DFT results

| Crystal | Space group | System | Theory | Remark | Result |
|---|---|---|---|---|---|
| tungsten | Im-3m | ordered alloy formed by replacing 1 out of every 16 W atoms with Au, neutral W$_{15}$Au supercell, space group Pm-3m, uniaxial tension along [100], transverse stresses relaxed | r²SCAN | - | transverse strain (along [010], at 15% tensile strain) -5.1 %; transverse strain (along [010], at 16.3% tensile strain) -5.6 %; transverse strain (along [010], at 17.5% tensile strain) -6.0 %; transverse strain (along [010], at 18.1% tensile strain) -6.3 %; transverse strain (along [010], at 18.8% tensile strain) -6.7 %; transverse strain (along [010], at 20% tensile strain) -7.3 % |
| cubic silicon carbide | F-43m | under uniaxial compression along [110], all other stress components relaxed | r²SCAN | - | transverse strain (perpendicular to the load and to [001], at 12% compressive strain) -0.8 % |
| cubic scandium trialuminide | Pm-3m | L1_2 structure, uniaxial tension along [211], all other stress components relaxed | r²SCAN | - | transverse strain (along [01-1], at 15% tensile strain) -1.6 % |
| orthorhombic disilicon dinitride oxide | Cmc2$_{1}$ | sinoite structure, axes c < b < a, uniaxial tension along [100], other stresses relaxed | r²SCAN | - | transverse strain (perpendicular to the load and to [010], at 15% tensile strain) -2.2 %; transverse strain (perpendicular to the load and to [010], at 17.5% tensile strain) -2.5 %; transverse strain (perpendicular to the load and to [010], at 20% tensile strain) -2.8 %; transverse strain (perpendicular to the load and to [010], at 22.5% tensile strain) -3.0 %; transverse strain (perpendicular to the load and to [010], at 25% tensile strain) -3.3 %; transverse strain (perpendicular to the load and to [010], at 27.5% tensile strain) -3.5 % |
| tetragonal pentatungsten trisilicide | I4/mcm | W$_{5}$Si$_{3}$-type phase, stretched in the [110] direction under uniaxial stress conditions | r²SCAN | past the first instability in r2SCAN | transverse strain (along [001], at 12.5% tensile strain) -2.9 %; transverse strain (along [001], at 15% tensile strain) -3.4 %; transverse strain (along [001], at 17.5% tensile strain) -3.9 %; transverse strain (along [001], at 20% tensile strain) -4.1 % |
| cubic vanadium | Im-3m | under uniaxial tension along [100], all other stress components relaxed | r²SCAN | - | transverse strain (perpendicular to the load and to [010], at 1% tensile strain) -0.4 %; transverse strain (perpendicular to the load and to [010], at 2.5% tensile strain) -0.9 %; transverse strain (perpendicular to the load and to [010], at 5% tensile strain) -1.6 % |
| cubic platinum dialuminide | Fm-3m | cubic fluorite, compressed along [110] with the remaining strain components free to relax | r²SCAN | past the first instability in r2SCAN | transverse strain (perpendicular to the load and to [001], at 6% compressive strain) 1.5 %; transverse strain (perpendicular to the load and to [001], at 7% compressive strain) 1.7 %; transverse strain (perpendicular to the load and to [001], at 7.5% compressive strain) 1.8 %; transverse strain (perpendicular to the load and to [001], at 8% compressive strain) 1.9 % |
| tetragonal titania | I4$_{1}$/amd | anatase, [110] tension, other stress components zero | r²SCAN | past the first instability in r2SCAN | transverse strain (along [001], at 7.5% tensile strain) -2.8 %; transverse strain (along [001], at 10% tensile strain) -3.6 %; transverse strain (along [001], at 12.5% tensile strain) -4.3 %; transverse strain (along [001], at 15% tensile strain) -4.9 %; transverse strain (along [001], at 17.5% tensile strain) -5.5 %; transverse strain (along [001], at 20% tensile strain) -6.0 % |
| Ga2O3 | R-3c | corundum-type structure, in tension along [10-10], other stresses relaxed | r²SCAN | - | transverse strain (along [-12-10], at 12.5% tensile strain) -6.0 % |
| cubic aluminum arsenide | F-43m | stretched along [111] with all other stress components relaxed to a constant 4 GPa hydrostatic pressure, stress and strain in excess of their hydrostatic values | r²SCAN | - | transverse strain (perpendicular to the load and to [1-10], at 1% tensile strain) -0.2 %; transverse strain (perpendicular to the load and to [1-10], at 2.5% tensile strain) -0.6 %; transverse strain (perpendicular to the load and to [1-10], at 5% tensile strain) -1.0 %; transverse strain (perpendicular to the load and to [1-10], at 7.5% tensile strain) -1.5 %; transverse strain (perpendicular to the load and to [1-10], at 10% tensile strain) -1.8 %; transverse strain (perpendicular to the load and to [1-10], at 12.5% tensile strain) -2.1 % |
| InP | F-43m | ordered alloy with Mn on 1 of 8 In sites, neutral In7MnP8 cell of symmetry F-43m, in tension along [111], other stresses relaxed | r²SCAN | - | transverse strain (along [1-10], at 15% tensile strain) -2.6 %; transverse strain (along [1-10], at 17.5% tensile strain) -2.7 %; transverse strain (along [1-10], at 20% tensile strain) -2.6 %; transverse strain (along [1-10], at 22.5% tensile strain) -2.4 % |